First-principles data

transition-state theory on rev-vdW-DF2//r²SCAN+rVV10 run on Ru (0001), bare, tetrakis(ethylmethylamido)hafnium adsorbed on a full inhibitor layer of trimethoxy(propyl)silane (bound by Si(nPr)(OMe)3 → SiC6H15O3* + ½ H2; 1.9 per nm²), less one molecule per cell,, 1.57 nm² of surface per supercell (remark: not checked against measurements; the inhibitors move aside, over an unknown barrier; with estimated vibrations) finished: kB T² d ln k_des/dT for molecular desorption at 250 °C = 1.68 eV, log10 of the rate coefficient for molecular desorption in s⁻¹ at 150 °C = 3.8, log10 of the rate coefficient for molecular desorption in s⁻¹ at 250 °C = 7.6, log10 of the rate coefficient for molecular desorption in s⁻¹ at 350 °C = 10.2
LAK on r²SCAN geometries run on amorphous In-Ga-Zn oxide (In:Ga:Zn = 2:1:3), O atom (neighbours Zn at 1.96 Å (which has 4 O), In at 2.05 Å (4 O), Zn at 2.13 Å (5 O), In at 2.15 Å (6 O); 3.6 Å from the defect) at an O vacancy holding one H (charge -1; as H on metal; the missing O was bonded to 1 In and 2 Zn; nearest metals Zn at 1.9 Å, Zn at 2.2 Å, In at 2.4 Å, In at 2.8 Å and Zn at 3.1 Å) (remark: such values missed their lab check; a learned potential made the glass; it may ionize in a larger cell; metals trap two of the electrons, and in HSE06 such forms are almost never as stable as charge +1) finished: oxygen-17 quadrupolar coupling C_Q = 2.72 MHz, quadrupolar asymmetry = 0.59
r2SCAN run on interstitial O near the a-SiO₂/a-InGaZnO₄ interface, 1.7 Å into the amorphous InGaZnO4 from interface 2, bonded to 1 O at charge +2, bonded to 1 Ga + 1 In + 1 Zn at charge -2, Fermi level at the VBM of amorphous InGaZnO4, against O2 molecules (remark: one site in one model; not converged with the cell's size; not checked against measurements) finished: formation energy for a defect charge of -1 = 2.22 eV, formation energy for a defect charge of -2 = 2.91 eV
r2SCAN run on L12 scandium trialuminide, titanium at the aluminum position (TiAl) (remark: not checked against measurements) finished: dE_f/dε for uniaxial stress ∥ [100] (ε > 0 in tension, max. over orientations) = -8 meV/%
HSE06 run on monoclinic HfO2 (P21/c), F on O's site next to interstitial H, on the O site with 4 Hf neighbours at a mean 2.20 Å, net spin 1 μB at charge -1 and 0 μB at charge -2, in a metastable form at charge -1 (remark: it has rearranged away from the named sites; one charge is never the lowest (negative U); the host also self-traps holes; such values missed their lab check) finished: PL FWHM (0 K, hole capture, initial charge -2) = 0.49 eV
HSE06 (relaxed in HSE06) run on interstitial Cl in amorphous InGaZnO4 (cooled at 270 K/ps), mean over sites, Fermi level at the conduction band minimum, against ½Cl2 (remark: a learned potential made the glass; not checked against measurements) finished: energy of formation for charge state -1 = -1.09 eV
ωB97M-V//ωB97X-D3(BJ) run on gaseous SiMe2(NCO), name: (isocyanato)dimethylsilicon finished: ΔE for cation relaxation from the neutral equilibrium structure = -1.18 eV, energy change of the anion on relaxation from the neutral geometry = -0.70 eV
HISS run on O interstitial in an amorphous In-Ga mixed oxide (In:Ga = 1:2 by moles of metal), at a site where it rests at charge 0 as a peroxide ion, with O bonded to Ga at 1.82 Å, and O bonded to Ga at 1.81 Å, Ga at 2.22 Å (remark: a learned potential made the glass; not checked against measurements, and a related check on crystals missed; one site in one model; includes a lasting rearrangement of the glass) finished: E_CBM - E(0/2−) = 1.99 eV, E(0/2−) - E_VBM = 1.89 eV
ωB97M-V//r²SCAN+rVV10 run on methylated amorphous SiO2 (a model of SiOCH), with 2.8 Si-CH3 and 1.4 OH per nm², reaction O-H* + Mo(C6H6)2 → O-Mo(C6H6)(C6H6·H)*, 1.45 nm² cell (remark: r2SCAN+rVV10 missed its lab check on barriers; a lower path may exist; one patch of a glass that a learned potential made; the slab may have a lower form) finished: activation barrier relative to the adsorbed state = 1.81 eV
r2SCAN run on beta-Si3N4 (P63/m), Sb on Si's site, net spin 0 μB at charge -1 and 1 μB at charge -2 (remark: it has rearranged away from the named sites; such barriers missed their lab check, and real ones can be far lower) finished: height of the crossing point above the initial-state minimum in the configuration coordinate diagram, electron capture at q = -1 = 0.03 eV, Marcus barrier for electron capture in charge state -1 = 0.03 eV
r2SCAN run on amorphous In₂O₃ (a-In₂O₃), O atom (bonded to 4 In; 2.90 Å from the defect) at an O vacancy (charge +2; the missing O was bonded to 3 In; nearest metals In at 2.4 Å, In at 2.6 Å, In at 2.8 Å, In at 3.8 Å and In at 3.9 Å) (remark: not checked against measurements; a learned potential made the glass; without the cell's charged background, about 0.2 eV higher per unit of positive charge; with the core hole its sign may differ) finished: O 1s XPS binding energy shift (initial-state approximation) referenced to the mean of all O sites in the defect-free film = 0.84 eV, initial-state ΔBE(O 1s) vs. the same atom without the defect = 0.18 eV
r2SCAN run on tetragonal perovskite PTO, interstitial carbon (Cᵢ) (remark: the spin is unsure; a lower state may be missing) finished: number of unpaired electrons (q = +4) = 0.0, number of unpaired electrons (q = +2) = 0.0, number of unpaired electrons (q = 0) = 0.0, number of unpaired electrons (q = -1) = 1, number of unpaired electrons (q = -2) = 0.0, local magnetic moment on the C atom in charge state -1, within its PAW sphere = 0.25 Bohr magnetons
HSE06 run on Ca₂AgSi₃ (Fmmm, #69), relaxed using the r2SCAN functional, a the shortest axis and c the longest finished: ⟨vF⟩ = 5.90 ×10⁵ m/s
PBEsol at r²SCAN's lattice run on diamond cubic Si (Fd-3m), Zn on Si's site next to interstitial H, charge -1, Cs symmetry, local vibrational mode: the highest of 2, mainly a stretch of Si-H (remark: rough, as the stretch pulls hard on its neighbours) finished: vibrational wavenumber in the harmonic approximation using a cell with 64 sites and a single k point = 1808 cm-1
rev-vdW-DF2 run on surface-adsorbed cyclo-CH(SiCl₂)CHCHCHCH on Si-terminated, (101̄1)-oriented hexagonal MoSi₂ (remark: some starts fell apart, so it may be short-lived) finished: minimum adsorbate–surface Si–Mo distance = 2.57 Å, d_min(Si_ads-Si_surf) = 2.83 Å, minimum adsorbate–surface C–Si distance = 1.92 Å, longest intra-adsorbate Cl-Si bond length = 2.17 Å, Si–C bond length in the adsorbate = 1.92 Å, largest C-C bond length inside the adsorbate = 1.56 Å
optB88-vdW//rev-vdW-DF2 run on step in which adsorbed CHCHCHCHC and adsorbed O react to give adsorbed CCHCHCHC and adsorbed OH on Ir(211) (remark: the same calculation in rev-vdW-DF2 missed its lab check; the barrier may be far too high, as the path may not begin at the reactant's lowest pose) finished: activation energy relative to the separately adsorbed reactants = 1.42 eV
r²SCAN+rVV10 with PBEsol's Born charges and ε∞ run on TiO₂ (rutile), epitaxial (111) film retaining 25% of the pseudomorphic strain on WO₂, space group C2/c, indexed on the ideal rutile cell with a ≤ b, monodomain, fixed strain, T = 0 K (remark: this method missed its lab check; undoped rutile TiO2 comes out much too soft) finished: isotropic average of the static dielectric tensor = 215, static k value in the film thickness direction = 235, static relative permittivity along the a axis = 160, static εr along b = 160, zero-frequency relative permittivity for E ∥ c = 327
CCSD(T)//PBE0-D3(BJ) run on gas-phase reaction AlH2Br → AlH2 + Br (remark: not checked against measurements) finished: 298 K enthalpy of reaction = 432.3 kJ mol⁻¹
harmonic transition-state theory on RPBE//rev-vdW-DF2 run on cyclo[CCCH₂CHCCHCHCH₂]* + O* → cyclo[CCCH₂CHCCCHCH₂]* + OH* on Rh(211) finished: log₁₀(k1/s⁻¹), forward step, per site with θ = 1 for each adsorbed reactant, T = 200 °C = 0.2, log₁₀(k1/s⁻¹), forward step, per site with θ = 1 for each adsorbed reactant, T = 300 °C = 2.4, log₁₀(k1/s⁻¹), forward step, per site with θ = 1 for each adsorbed reactant, T = 400 °C = 4.0, log₁₀(k_−1/s⁻¹), reverse step, per site with θ = 1 for each reacting adsorbate, T = 300 °C = -1.4
PBE0-D3(BJ)//ωB97X-D3(BJ) run on ion-pair process e⁻ + CuCl(C₂H₄) → [CuCl]⁻ + [C₂H₄]⁺ + e⁻ (gas phase) (remark: not checked against measurements) finished: thermodynamic threshold energy at 0 K = 10.52 eV
r²SCAN + harmonic transition-state theory run on platinum dialuminide (Fm3̄m, #225), interstitial fluorine (Fᵢ) diffusion, F₂ pressure of 1 bar, dilute limit assumed, compound phases excluded (remark: not checked against measurements; a lower, broken-up form of the interstitial isn't counted; one hop wasn't confirmed by a DFT saddle, so a barrier may be higher; in at least one functional the barrier is too small to resolve; beyond the dilute limit, so only a formal value) finished: common logarithm of the permeability coefficient in atoms per metre per second at 100 °C = 38.4, common logarithm of the permeability coefficient in atoms per metre per second at 400 °C = 29.4, common logarithm of the permeability coefficient in atoms per metre per second at 800 °C = 25.3
rev-vdW-DF2 run on reaction AlH3(N(CH3)3)* → AlH2(N(CH3)3)* + H* on Al/Ni-terminated NiAl(110) precovered with 2.4 acac per nm², 1.64 nm² cell, acac: acetylacetonate (remark: this method missed its lab check on clean surfaces' barriers; the clean surface's cell may differ in width) finished: ΔΔE_TS (covered − clean, each vs. gas phase) = 0.30 eV
RPBE on r²SCAN+rVV10 geometries run on wurtzite-type ZnO(0001) capacitor with N-terminated NbN(111) electrodes at zero bias, 8 cation layers thick, rock-salt NbN strained to match the film, abrupt interfaces, single domain (remark: the same calculation in HSE06 missed its lab check; an electrode reconstructed; sensitive to the k-mesh; carriers spilled into the film in r2SCAN+rVV10, so barriers and fields reflect a pinned band edge, not the interface) finished: Φn (P pointing away from the interface) = -0.65 eV, conduction-band offset from the electrode Fermi level (P toward the interface) = -0.13 eV, hole barrier height for polarization directed away from the interface = 1.56 eV, depth of the valence-band maximum below the electrode Fermi level (P toward the interface) = 1.05 eV
rev-vdW-DF2 run on HCO adsorbed on Mo(110) precovered with 7.1 F per nm², 1.12 nm² cell (remark: the layer rearranges into a higher form than its reference, and a lower one may exist) finished: total net Bader charge summed over the adsorbate atoms = -1.06 e, Δφ on adsorption = -0.16 eV, highest adsorbate normal-mode frequency (harmonic approximation) = 2968 cm-1
r2SCAN run on the Al-terminated θ-CuAl2(110) / 11.5 N atoms per nm² / Al2-terminated θ-CuAl2(110) junction, listed from the bottom up, close-packed rows parallel (remark: an idealized interface) finished: Bader charge transfer per unit area, N (positive when the N donates electrons) = -28.3 e/nm²
PBEsol run on GaN(0001), with NH2 on three in four of the top Ga atoms and NH3 on the rest, band of the Ga-N stretch of NH3 bonded to Ga (3 modes per cell), 1.0 nm² cell (remark: the slab has an unscreened polarization field) finished: average interatomic distance in the bonds that stretch = 1.986 Å
rev-vdW-DF2//r²SCAN+rVV10 run on clean Si₀.₅Ge₀.₅(001)-(2×1) with ain-plane = a_Si (ε = −2.0%), reaction P (adatom) + Si (top layer) → P (top layer) + Si (adatom) (an adatom's exchange into the top layer), slab model with a 2.36 nm² lateral cell (remark: not checked against measurements; one random arrangement of the alloy) finished: reaction energy = -0.01 eV, ΔE to the best-site product found = -0.14 eV
r²SCAN+rVV10 run on unsupported (100) nanosheet comprising 6 cationic layers of orthorhombic Pca21-ZrO₂, polar along c, each face carrying 4 H₂O per 26 Å² surface cell (remark: not checked against measurements; some molecules are loosely bound and turn easily; sensitive to the arrangement of H) finished: interlayer spacing between cation layers 1 and 2 (numbered from the surface with the higher vacuum level) = 2.656 Å, interlayer spacing between cation layers 2 and 3 (numbered from the surface with the higher vacuum level) = 2.641 Å, interlayer spacing between cation layers 3 and 4 (numbered from the surface with the higher vacuum level) = 2.638 Å, interlayer spacing between cation layers 4 and 5 (numbered from the surface with the higher vacuum level) = 2.636 Å, interlayer spacing between cation layers 5 and 6 (numbered from the surface with the higher vacuum level) = 2.638 Å
LDA run on wurtzite AlN with 33.3% In on the cation sublattice, no applied stress, one quasirandom Al₃₂In₁₆N₄₈ supercell, lowest-energy route found for polarity inversion of 48 f.u., path unconstrained (remark: not checked against measurements) finished: ferroelectric switching energy barrier = 98.7 meV per formula unit
PBEsol run on polar orthorhombic Hf₀.₅Zr₀.₅O₂ (space group Pca2_1) with 6.25% of the cations replaced by Ca and 12.5% by Nb, zero pressure, single Hf₁₃Zr₁₃Nb₄Ca₂O₆₄ SQS realization, uniform (no nucleation or domain walls) switching via Pbcm with through-plane O displacement past the cations (remark: the same calculation in r2SCAN+rVV10 missed its lab check; real films switch at far lower fields) finished: intrinsic coercive field from max. dE/dP along the path, forward switching = 17.1 MV/cm, intrinsic coercive field for backward switching, from the steepest slope of the energy path = 20.9 MV/cm
r²SCAN+rVV10 with HSE06 band edges run on α-germanium telluride, chromium at the germanium position (CrGe) (remark: spin-orbit coupling matters here, and is left out; less sure for a partly filled d or f shell; this method missed its lab check) finished: E(0/−) - E_VBM = 0.47 eV, E_CBM - E(0/−) = 0.25 eV
HSE06 on r²SCAN+rVV10 geometries run on rutile TiO2 with 1 Ga for Ti and 1 Cl for O in 8 formula units, lowest arrangement found, stress-free, space group Cm (remark: not checked against measurements) finished: computed band gap = 3.68 eV